First-principles data

| formula | symmetry | theory | remark | result |
|---|---|---|---|---|
| Cu2ScGaSe4 (copper scandium gallium selenide) | #121 | r²SCAN | - | calculated band gap 1.01 eV |
| AlNbO4 | F-43m | r²SCAN | without LO-TO splitting | highest zone-center phonon 1043 cm-1 |
| Cs2TaSCl5 | I4mm | N12 | - | calculated smallest direct gap 2.383 eV |
| intermetallic RuIr4 | #166 | WC | - | density of states within about 0.2 eV of the Fermi level 0.909 states/eV per atom |